Computed values

monoclinic ZrO₂ (space group P2₁/c)
functional: PBEsol
energy relative to the fluorite structure: -47.02 meV/atom

anatase HfO₂ (space group I4₁/amd)
functional: PBEsol
remark: doubtful
energy relative to the fluorite structure: -30.27 meV/atom

CeO2 (space group I41/amd)
functional: PBE
energy relative to the fluorite structure: 168.8 meV/atom

CoSi₂ (space group P6/mmm)
functional: GFN1-xTB (tight binding)
energy relative to the fluorite structure: 489.3 meV/atom

NiSi₂ (space group I4/mmm)
functional: GFN1-xTB (tight binding)
remark: doubtful: it relaxed to a cell whose proportions differ from the given one's by over 8%
energy relative to the fluorite structure: 161.3 meV/atom